DFT results

In4AlSb5 in F222 by r2SCAN → lattice parameter a 6.474 Å, unit-cell parameter b 6.474 Å, unit-cell edge length c 32.41 Å
hexagonal ZnTiO$_3$, vanadium on the zinc site, dopant: V, 7.14% by HSE06 → lattice parameter a 5.069 Å, unit-cell edge length c 13.92 Å, average bond length at the dopant site (6 nearest neighbors) 2.117 Å, change in cell volume per atom 0.121 %